Simulation summary

Task: estimate the r2SCAN-D4//ωB97X-D3(BJ) result for the gas-phase ion-pair formation e⁻ + SiMe2(NHSiMe3) → SiMe2⁻ + NHSiMe3⁺ (rearranged) + e⁻ (remark: not checked against measurements).
Answer: thermochemical onset at 0 K 8.95 eV

Task: estimate the B2GP-PLYP-D3(BJ)//ωB97X-D3(BJ) result for the gas-phase dissociative electron attachment e⁻ + 4-CF3C6H4NH2 → C7H6F2N⁻ (SMILES Nc1ccc([C](F)F)cc1) + F (parent molecule: 4-(trifluoromethyl)aniline) (remark: not checked against measurements).
Answer: thermochemical onset at 0 K 4.26 eV

Task: estimate the B2GP-PLYP-D3(BJ)//ωB97X-D3(BJ) result for the gas-phase ion-pair dissociation e⁻ + SeO2F → SeOF⁺ + O⁻ + e⁻ (remark: not checked against measurements).
Answer: thermochemical onset at 0 K 10.80 eV

Q: What does ωB97M-V//ωB97X-D3(BJ) give for the gas-phase ion-pair dissociation e⁻ + YH3 → YH2⁺ + H⁻ + e⁻ (remark: not checked against measurements)?
A: The thermochemical onset at 0 K is 8.50 eV.

Q: What does ωB97M-V//ωB97X-D3(BJ) give for dissociative ionization of gaseous SiH(NiPr2) to SiH⁺ + NiPr2 + 2e⁻ by electron impact (remark: not checked against measurements)?
A: The thermochemical onset at 0 K is 11.78 eV.

Q: What does PBE0-D3(BJ)//ωB97X-D3(BJ) give for the ionizing electron–Mo(C2H4) collision yielding C2H4⁺ + Mo + 2e in the gas phase (remark: not checked against measurements)?
A: The thermochemical onset at 0 K is 11.09 eV.

Task: estimate the B2GP-PLYP-D3(BJ)//ωB97X-D3(BJ) result for the gas-phase dissociative electron attachment e⁻ + GeCl3(OEt) → GeCl3⁻ + OEt (remark: not checked against measurements; a structure keeps a stray imaginary mode).
Answer: thermochemical onset at 0 K -0.08 eV

Q: What does ωB97M-V//ωB97X-D3(BJ) give for the gas-phase dissociative electron attachment e⁻ + HfMeF → HfMe + F⁻ (remark: not checked against measurements; the spin-orbit correction may lower a closed shell slightly too much)?
A: The thermochemical onset at 0 K is 3.47 eV.

Task: estimate the B2GP-PLYP-D3(BJ)//ωB97X-D3(BJ) result for gas-phase C2H4⁺ formation via e⁻ + SnF4(C2H4) → SnF4 + C2H4⁺ + 2e⁻ (remark: not checked against measurements).
Answer: thermochemical onset at 0 K 10.63 eV

Q: What does PBE0-D3(BJ)//ωB97X-D3(BJ) give for the gas-phase dissociative ionization e⁻ + BCl3(NH3) → BCl2(NH3) + Cl⁺ + 2 e⁻ (remark: not checked against measurements)?
A: The thermochemical onset at 0 K is 17.85 eV.

Q: What does B2GP-PLYP-D3(BJ)//ωB97X-D3(BJ) give for the gas-phase dissociative ionization e⁻ + Mo(CO)5(CNMe) → Mo(CO)5⁺ + CNMe + 2 e⁻ (CNMe: methyl isocyanide) (remark: not checked against measurements)?
A: The thermochemical onset at 0 K is 10.41 eV.

Q: What does CCSD(T)//ωB97X-D3(BJ) give for the gas-phase dissociative ionization e⁻ + ReO2(NMe2) → ReO2⁺ + NMe2 + 2 e⁻ (remark: not checked against measurements; some of this molecule's thresholds have a large triples correction; a ground state's spin is unsure)?
A: The thermochemical onset at 0 K is 13.72 eV.

Task: estimate the PBE0-D3(BJ)//ωB97X-D3(BJ) result for the gas-phase dissociative ionization e⁻ + V(NMe2)3 → V(NMe2)2 + NMe2⁺ + 2 e⁻ (remark: not checked against measurements; a ground state's spin is unsure; the ion is taken intact, though it has a lower isomer).
Answer: thermochemical onset at 0 K 11.66 eV

Q: What does r2SCAN-D4//ωB97X-D3(BJ) give for the gas-phase dissociative electron attachment e⁻ + CoClBr2 → CoClBr + Br⁻ (remark: not checked against measurements)?
A: The thermochemical onset at 0 K is -1.26 eV.

Task: estimate the ωB97M-V//ωB97X-D3(BJ) result for the gas-phase ion-pair formation e⁻ + SbMe2 → SbMe⁺ + CH3⁻ + e⁻ (remark: not checked against measurements).
Answer: thermochemical onset at 0 K 10.12 eV

Task: estimate the B2GP-PLYP-D3(BJ)//ωB97X-D3(BJ) result for the gas-phase dissociative ionization e⁻ + ZnEt2(NH3) → ZnEt(NH3)⁺ + C2H5 + 2 e⁻ (remark: not checked against measurements).
Answer: thermochemical onset at 0 K 7.70 eV

Q: What does CCSD(T)//ωB97X-D3(BJ) give for the gas-phase dissociative electron attachment e⁻ + InMe2(NSi2H6) → InMe2⁻ + NSi2H6 (remark: not checked against measurements)?
A: The thermochemical onset at 0 K is 2.51 eV.

Task: estimate the r2SCAN-D4//ωB97X-D3(BJ) result for gas-phase OH⁺ formation via e⁻ + AlO(OH) → AlO + OH⁺ + 2e⁻ (remark: not checked against measurements).
Answer: thermochemical onset at 0 K 17.61 eV

Task: estimate the r2SCAN-D4//ωB97X-D3(BJ) result for the dissociation of gas-phase C2H3Cl on electron capture into neutral H and a loose fragment complex of overall formula CHClCH⁻ (parent molecule: chloroethylene) (remark: not checked against measurements).
Answer: thermochemical onset at 0 K 1.68 eV

Task: estimate the CCSD(T)//ωB97X-D3(BJ) result for the gas-phase dissociative ionization e⁻ + SiMe2(OSiH3) → SiMe(OSiH3)⁺ + CH3 + 2 e⁻ (remark: not checked against measurements).
Answer: thermochemical onset at 0 K 10.24 eV

Q: What does PBE0-D3(BJ)//ωB97X-D3(BJ) give for the gas-phase dissociative electron attachment e⁻ + Ga(NEt2) → Ga⁻ + NEt2 (remark: not checked against measurements; an atom's spin-orbit lowering may be too small)?
A: The thermochemical onset at 0 K is 2.65 eV.

Q: What does ωB97M-V//ωB97X-D3(BJ) give for the gas-phase dissociative ionization e⁻ + TiCp(OH)3 → TiCp(OH)2 + OH⁺ + 2 e⁻ (remark: not checked against measurements)?
A: The thermochemical onset at 0 K is 16.81 eV.

Q: What does ωB97M-V//ωB97X-D3(BJ) give for the loss of Br⁻ from AlF2Br on gas-phase electron attachment to leave neutral AlF2 (remark: not checked against measurements)?
A: The thermochemical onset at 0 K is 1.04 eV.

Task: estimate the r2SCAN-D4//ωB97X-D3(BJ) result for the gas-phase dissociative ionization e⁻ + Mo(O)MeCl → MoMeCl⁺ + O + 2 e⁻ (remark: not checked against measurements).
Answer: thermochemical onset at 0 K 14.81 eV

Q: What does PBE0-D3(BJ)//ωB97X-D3(BJ) give for the gas-phase ion-pair formation e⁻ + ZnCl(OMe) → Zn(OMe)⁺ + Cl⁻ + e⁻ (remark: not checked against measurements)?
A: The thermochemical onset at 0 K is 9.29 eV.

Task: estimate the r2SCAN-D4//ωB97X-D3(BJ) result for the gas-phase ion-pair formation e⁻ + ZrCl(NMe2)2 → ZrCl(NMe2)⁺ + NMe2⁻ + e⁻ (remark: not checked against measurements).
Answer: thermochemical onset at 0 K 9.58 eV

Task: estimate the ωB97M-V//ωB97X-D3(BJ) result for the gas-phase reaction e + CH3CCl3 → CCl3CH2⁺ + H + 2e with rearrangement of the fragment ion (parent molecule: 1,1,1-trichloroethane).
Answer: thermochemical onset at 0 K 11.93 eV

Task: estimate the ωB97M-V//ωB97X-D3(BJ) result for the gas-phase dissociative electron attachment e⁻ + AlMe3(NCMe) → AlMe2(NCMe)⁻ + CH3 (NCMe: acetonitrile) (remark: not checked against measurements).
Answer: thermochemical onset at 0 K 2.72 eV

Q: What does ωB97M-V//ωB97X-D3(BJ) give for the gas-phase dissociative electron attachment e⁻ + SnMe3(CH2Ph) → SnMe3⁻ + CH2Ph (remark: not checked against measurements)?
A: The thermochemical onset at 0 K is 0.98 eV.

Q: What does r2SCAN-D4//ωB97X-D3(BJ) give for the CF3CHF⁻ + CF3 channel of dissociative attachment to CF3CHFCF3 in the gas phase (parent molecule: 1,1,1,2,3,3,3-heptafluoropropane) (remark: not checked against measurements)?
A: The thermochemical onset at 0 K is 2.31 eV.

Task: estimate the B2GP-PLYP-D3(BJ)//ωB97X-D3(BJ) result for the gas-phase EI fragmentation pathway AsFCl + e⁻ → AsF + Cl⁺ + 2e⁻ (remark: not checked against measurements).
Answer: thermochemical onset at 0 K 16.12 eV

Task: estimate the r2SCAN-D4//ωB97X-D3(BJ) result for the gas-phase dissociative ionization e⁻ + AlMe2(tBu) → AlMe(tBu) + CH3⁺ + 2 e⁻ (remark: not checked against measurements).
Answer: thermochemical onset at 0 K 13.38 eV